Task: estimate the PBEsol result for Zr4Co2In5 (P2/m) (+3% equibiaxial strain in (001), other strain components zero).
Answer: average DOS within approximately ±0.4 eV of the Fermi level 0.573 states/eV per atom, strain-induced change in total energy 21.91 meV atom⁻¹ and half-trace of the in-plane stress tensor (compression negative) 5.808 GPa

Task: estimate the PBEsol result for Ca3Ru2 (P4_132).
Answer: average DOS within approximately ±0.4 eV of the Fermi level 0.942 states/eV per atom

Q: What does PBE give for FeNiO2 (P3m1) (-2.4% biaxial strain parallel to (0001)) (remark: doubtful)?
A: The average DOS within approximately ±0.4 eV of the Fermi level is 0.958 states/eV per atom, the spin polarisation near the Fermi level is -51.43 % and the strain-induced change in total energy is 10.19 meV atom⁻¹.

Q: What does vdW-DF-cx give for HfZr3N4 (C2/m)?
A: The average DOS within approximately ±0.4 eV of the Fermi level is 0.308 states/eV per atom.

Task: estimate the PBEsol result for ZrAlMo4N6 (P-3m1).
Answer: average DOS within approximately ±0.4 eV of the Fermi level 0.365 states/eV per atom

Q: What does PBEsol give for CoNi4Si10 (I4/m) (at 5 GPa)?
A: The average DOS within approximately ±0.4 eV of the Fermi level is 0.218 states/eV per atom.

Q: What does PBE+D3(BJ) give for GePtS2Se2 (P3m1) (+3% biaxial strain in the (0001) plane, other dimensions held) (remark: doubtful: the average over energy may be far from the value at the Fermi level itself, and can even change the other way)?
A: The average DOS within approximately ±0.4 eV of the Fermi level is 0.195 states/eV per atom.

Task: estimate the LDA result for Sn2Si4C5Ge (P3m1) (+2% biaxial strain parallel to (0001)) (remark: doubtful).
Answer: average DOS within approximately ±0.4 eV of the Fermi level 0.178 states/eV per atom

Task: estimate the rev-vdW-DF2 result for Sn2Si4C3Ge3 (P3m1) (uniaxial [1-100] strain of -0.8%).
Answer: average DOS within approximately ±0.4 eV of the Fermi level 0.176 states/eV per atom, strain-induced change in total energy 0.568 meV atom⁻¹ and σ (uniaxial, tension positive) -1.249 GPa

Q: What does LAK give for TiNb4VN6 (Pmm2)?
A: The average DOS within approximately ±0.4 eV of the Fermi level is 0.498 states/eV per atom.

Q: What does PBEsol give for Ir2CoAl3 (C2/m) (uniaxial [010] strain of -2.4%)?
A: The average DOS within approximately ±0.4 eV of the Fermi level is 0.306 states/eV per atom, the spin polarisation near the Fermi level is 13.48 %, the highest spin moment of any atom is 0.289 μ_B, the strain-induced change in total energy is 5.661 meV atom⁻¹ and the σ (uniaxial, tension positive) is -6.231 GPa.

Q: What does PBEsol give for Ba3ZrRu2O9 (P6_3/mmc) (-3.6% equibiaxial strain in (0001), other strain components zero)?
A: The average DOS within approximately ±0.4 eV of the Fermi level is 0.417 states/eV per atom and the half-trace of the in-plane stress tensor (compression negative) is -14.48 GPa.